Calculated properties

With HISS, we obtain for an N vacancy near the interface of SiO2 on polar Al0.25Ga0.75N surfaces (3.9 Å into the Al0.25Ga0.75N from interface 1, the metal face, (0001), of Al0.25Ga0.75N against SiO2, at a site bonded to 2 Al + 2 Ga) (remark: one site in one model; a metastable level in HSE06; includes a wider rearrangement of the stack; not converged with the cell's size; an unsure charge correction; the same calculation in HSE06 missed its lab check) a defect transition level (+3/+2) above EV of Al0.25Ga0.75N of 1.07 eV.
With ωB97M-V//ωB97X-D3(BJ), we obtain for gaseous MnCp(CO)(NCMe) (name: (acetonitrile)(carbonyl)(cyclopentadienyl)manganese) (remark: not checked against measurements; a ground state's spin is unsure; spin-contaminated) a VDE of the rearranged anion of 1.63 eV.